Simulation summary

- Br2O11Te4Zr2 (space group P-1, triclinic): r²SCAN+rVV10 enthalpy of formation -1.91 eV atom⁻¹
- Ni3Sb4U3 (space group I-43d, cubic): r2SCAN NN Ni–Sb separation 2.63 angstrom, NN U–Ni separation 2.89 angstrom